Simulation summary

r²SCAN on HSE06 geometries predicts that a defect pair of a Nb dopant on a Hf site and a Sr dopant on a Hf site in baddeleyite-type HfO2 (charge 0, spin 1/2, about C1 symmetry, nucleus: Sr with 7 O at 2.33 to 2.47 Å, part of the defect, 2.37 Å from the atom with the most spin) (remark: this charge is never the stable one) has a spin density integrated over the atom's Voronoi cell of 0.017 electrons.

r²SCAN on HSE06 geometries gives a Mg dopant on a Si site in 3C-SiC (#216) (3C polytype, charge 0, spin 1, about C3v symmetry, nucleus: C with 4 Si at 1.88 to 1.89 Å, 2.92 Å from the atom with the most spin, mean of 3 alike) a spin density integrated over the atom's Voronoi cell of 0.038 electrons.

r²SCAN on HSE06 geometries gives a vacancy of Si next to interstitial Li in diamond cubic Si (Fd-3m) (charge +1, spin 1, about C3v symmetry, nucleus: Si with 4 Si at 2.36 Å, 5.82 Å from the atom with the most spin, mean of 3 alike) a spin density integrated over the atom's Voronoi cell of 0.013 electrons.

PBEsol on HSE06 geometries gives a defect pair of an In dopant on a Sn site and an In dopant on a Sn site in rutile SnO2 (charge 0, spin 1, about Cs symmetry, nucleus: Sn with 6 O at 2.01 to 2.13 Å, 2.13 Å from the atom with the most spin) (remark: not a gapped ground state in this method) a spin density integrated over the atom's Voronoi cell of -0.007 electrons.

r²SCAN on HSE06 geometries gives an Ir dopant on a Zr site in monoclinic ZrO2 (charge +2, spin 3/2, about C1 symmetry, nucleus: Ir with 6 O at 1.87 to 2.01 Å, part of the defect and with the most spin) a spin density integrated over the atom's Voronoi cell of 1.534 electrons.